First-principles data

With r²SCAN, we obtain for YNi₂Sn₂ (P4/nmm) a mean Bader atomic volume of yttrium of 16.6 Å3, a mean Bader atomic volume of nickel of 16.7 Å3 and a mean Bader atomic volume of tin of 22.7 Å3.

Calculations on HfTiCo₂Ir₂Ga₂ (P-4m2) with r²SCAN yield a magnitude of the Co spin magnetic moment with spin-orbit coupling of 1.47 μB.

Calculations on Li4Cd2Sn (R-3m) with r²SCAN yield a free-carrier plasma frequency of 5.01 eV, a vF,rms of 9.04 ×10⁵ m/s, an interconnect figure of merit ρλ of 18.4 ×10⁻¹⁶ Ω m², a min. plasma freq. of 3.80 eV, a Drude plasma energy (maximum over directions) of 5.52 eV and a ρλ product along the best axis of 15.3 ×10⁻¹⁶ Ω m².

Calculations on Ti₅Mn₃ (P4/mmm) with r²SCAN yield a free-carrier plasma frequency of 3.59 eV, a vF,rms of 3.18 ×10⁵ m/s, an interconnect figure of merit ρλ of 13.2 ×10⁻¹⁶ Ω m², a min. plasma freq. of 2.34 eV, a Drude plasma energy (maximum over directions) of 4.07 eV and a ρλ product along the best axis of 10.1 ×10⁻¹⁶ Ω m².

Calculations on TiP-type zirconium monoarsenide with r²SCAN yield a main component Vzz of the EFG tensor at Zr of -3.20 ×10²¹ V/m², an EFG asymmetry (Zr) of 0.00, an abs(CQ) for Zr of 13.6 MHz and a highest-frequency Zr NQR line of 4.08 MHz.

Calculations on Ba₂CaB₁₈ (P4/mmm) with r²SCAN yield a L* of 63, a CIELAB a* (+ red, − green) of -1, a CIELAB yellow-blue coordinate b* of 0.00 and a C*ab of 1.

Calculations on Y₂Rh₁₂Si₇ (P-3) with r²SCAN yield a mean Bader atomic volume of yttrium of 14.2 Å3, a mean Bader atomic volume of rhodium of 17.2 Å3 and a mean Bader atomic volume of silicon of 10.7 Å3.

Calculations on Cs₂CuVS₄ (Fddd) with r2SCAN+rVV10 yield a B/G of 2.96, a longitudinal elastic wave velocity (vl) of 3.03 km s⁻¹, a transverse acoustic velocity of 1.46 km s⁻¹, an average speed of sound of 1.64 km s⁻¹, a characteristic Debye temperature Θ of 160 K and a κ_min of 0.35 W/m·K.

With r2SCAN+rVV10 shifted to the HSE06 gap, we obtain for hydrogen fluoride (Cmcm) a direct-transition absorption onset at α = 1 × 10⁴ cm⁻¹ of 9.79 eV, a computed optical absorption onset relative to Eg of 0.03 eV, a direct-transition absorption onset at α = 10 × 10⁴ cm⁻¹ of 10.70 eV, an absorption coefficient at 589 nm from direct transitions of 0.00 per μm and a maximum theoretical PV efficiency for a 0.5-micrometer-thick absorber (direct absorption only) of 0.0 %.

With r2SCAN+U, we obtain for LiNp₄O₁₂ (P-1) a formation energy from the elements of -2.87 eV atom⁻¹.

With r²SCAN, we obtain for GdRu₂SiP (I4mm) a ρλ along the worst axis of 22.4 ×10⁻¹⁶ Ω m².

With r²SCAN, we obtain for Mg₄Pt₁₅Al (P4/mmm) a main component Vzz of the EFG tensor at Al of -0.24 ×10²¹ V/m², an EFG asymmetry (Al) of 0.00, an abs(CQ) for Al of 0.848 MHz and a highest-frequency Al NQR line of 0.254 MHz.

Calculations on Ca₃AgGa₃Ge₂ (P-62m) with r²SCAN yield an elastic constant C11 of 104 GPa, an elastic constant C12 of 36.7 GPa, an elastic constant C13 of 31.2 GPa, an elastic constant C33 of 134 GPa and an elastic constant C44 of 51.8 GPa.

Calculations on Ca₃Ag₂Sn (P4/mmm) with r²SCAN yield a 4d-projected electron count per Ag site in the occupied bands of 9.9, a band center ε_4d − EF of occupied Ag states of -4.99 eV, a 5s-projected electron count per Sn site in the occupied bands of 1.8, a band center ε_5s − EF of occupied Sn states of -7.09 eV, a 5p-projected electron count per Sn site in the occupied bands of 3.6 and a band center ε_5p − EF of occupied Sn states of -1.90 eV.

Calculations on MgAl₂SiN₄ (I-42m) with r²SCAN yield a me* of 0.40 m0.

With r²SCAN, we obtain for RuAu₂Zn₅ (I4/mmm) a D(EF) of 0.31 per eV per atom.